{"compound": "8H-ZnS", "space_group": "P63mc", "system": "interstitial H", "method": "r2SCAN with HSE06 band edges", "transition level (1+/1−) above Ev [eV]": 2.16, "transition level (1+/1−) below Ec [eV]": 1.23}
{"compound": "triclinic Ba2P2TeO9", "space_group": "P-1", "system": "point defect K_Ba, 2i site at (0.37, 0.81, 0.42)", "method": "r2SCAN with HSE06 band edges", "remark": "further charges may be stable", "acceptor ionization energy (0/1−) [eV]": 1.49, "acceptor level (0/1−) below Ec [eV]": 3.67}
{"compound": "Ruddlesden–Popper Sr3Ti2O7", "space_group": "I4/mmm", "system": "V on Ti's site", "method": "r2SCAN with HSE06 band edges", "donor level (1+/0) above Ev [eV]": 2.28, "donor ionization energy (1+/0) [eV]": 1.15, "acceptor ionization energy (0/1−) [eV]": 2.94, "acceptor level (0/1−) below Ec [eV]": 0.49}
{"compound": "antifluorite K2PtCl6", "space_group": "Fm-3m", "system": "interstitial H", "method": "r2SCAN+rVV10 with HSE06 band edges", "donor level (1+/0) above Ev [eV]": 1.99, "donor ionization energy (1+/0) [eV]": 1.08, "acceptor ionization energy (0/1−) [eV]": 2.41, "acceptor level (0/1−) below Ec [eV]": 0.66}
{"compound": "Ba2BN2F", "space_group": "Pnma", "system": "F vacancy", "method": "DD-RSH-CAM", "donor level (1+/0) above Ev [eV]": 3.06, "donor ionization energy (1+/0) [eV]": 1.77, "acceptor ionization energy (0/1−) [eV]": 4.33, "acceptor level (0/1−) below Ec [eV]": 0.51}
{"compound": "orthorhombic InAsS3", "space_group": "Cmc21", "system": "point defect As_i", "method": "r2SCAN+rVV10 with HSE06 band edges", "remark": "further charges may be stable", "transition level (3+/1+) above Ev [eV]": 0.77, "transition level (3+/1+) below Ec [eV]": 0.73, "transition level (1+/1−) above Ev [eV]": 1.03, "transition level (1+/1−) below Ec [eV]": 0.47}
{"compound": "Al2Se3", "space_group": "Cc", "system": "interstitial Al", "method": "r2SCAN with HSE06 band edges", "remark": "further charges may be stable", "transition level (3+/1+) above Ev [eV]": 1.28, "transition level (3+/1+) below Ec [eV]": 1.61, "transition level (1+/1−) above Ev [eV]": 2.35, "transition level (1+/1−) below Ec [eV]": 0.54, "transition level (1−/3−) above Ev [eV]": 2.80, "transition level (1−/3−) below Ec [eV]": 0.09}
{"compound": "NaZnP", "space_group": "P4/nmm", "system": "Fe on Zn's site", "method": "r2SCAN with HSE06 band edges", "donor level (1+/0) above Ev [eV]": 0.51, "donor ionization energy (1+/0) [eV]": 1.25, "acceptor ionization energy (0/1−) [eV]": 1.22, "acceptor level (0/1−) below Ec [eV]": 0.55}